Calculated properties

* L12 Ni₃Ge, -3% biaxial strain parallel to (111): rSCAN (remark: doubtful: the average over energy may be far from the value at the Fermi level itself, and can even change the other way) DOS within ~0.2 eV of E_F 0.541 states/eV per atom